First-principles data

| crystal | space group | case | theory | result |
|---|---|---|---|---|
| Zr5BSn3 | P6_3/mcm | - | r²SCAN-L | mean density of states in a window of roughly ±0.4 eV centred on EF 0.613 states/eV per atom |
| MnB2 | P6/mmm | Ga atom occupying a B lattice site, substituted fraction x = 1/16 | DFT-r2SCAN | mean density of states in a window of roughly ±0.4 eV centred on EF 0.159 states/eV per atom; total magnetic moment per cell 0.000 Bohr magnetons; highest spin moment of any atom 3.056 Bohr magnetons |
| V2Ru | I4/mmm | Pd atom occupying a Ru lattice site, substituted fraction x = 1/9 | DFT-r2SCAN | mean density of states in a window of roughly ±0.4 eV centred on EF 0.874 states/eV per atom |
| MnP-type WP | Pnma | B substituting for P, 1 in 16 | r²SCAN+D3(BJ) | mean density of states in a window of roughly ±0.4 eV centred on EF 0.399 states/eV per atom |
| TiPtNiZn | I-4m2 | - | r²SCAN+SOC | mean density of states in a window of roughly ±0.4 eV centred on EF 0.571 states/eV per atom |
| Y6As2PS3 | P-1 | neutral vacant As site, 36-atom host supercell | r²SCAN-L | mean density of states in a window of roughly ±0.4 eV centred on EF 0.357 states/eV per atom |
| SrPd3Au2 | P6/mmm | neutral vacant Au site, 36-atom host supercell | DFT-r2SCAN | mean density of states in a window of roughly ±0.4 eV centred on EF 0.545 states/eV per atom |
| Eu2BiSb2 | Immm | - | DFT-r2SCAN | mean density of states in a window of roughly ±0.4 eV centred on EF 2.373 states/eV per atom; spin polarisation near the Fermi level 86.32 %; highest spin moment of any atom 6.471 Bohr magnetons |
| FeCoAs | P31m | Mn atom occupying a Co lattice site, substituted fraction x = 1/9 | DFT (LDA) | mean density of states in a window of roughly ±0.4 eV centred on EF 1.004 states/eV per atom; spin polarisation near the Fermi level -56.62 %; total magnetic moment per cell 22.37 Bohr magnetons; highest spin moment of any atom 2.255 Bohr magnetons |
| V2Mo7 | P-3m1 | neutral Mo-on-V antisite, 36-atom cell | DFT-PBEsol | mean density of states in a window of roughly ±0.4 eV centred on EF 0.579 states/eV per atom |
| Ta7NbN4 | P3m1 | neutral Ta vacancy (site 6 of 7), 48-atom cell | r²SCAN+SOC | mean density of states in a window of roughly ±0.4 eV centred on EF 0.413 states/eV per atom |
| Ca2MnPd7P3 | I-4m2 | neutral P interstitial, 26-atom cell | DFT-PBEsol | mean density of states in a window of roughly ±0.4 eV centred on EF 0.443 states/eV per atom; spin polarisation near the Fermi level 7.24 %; total magnetic moment per cell 8.918 Bohr magnetons; highest spin moment of any atom 4.072 Bohr magnetons |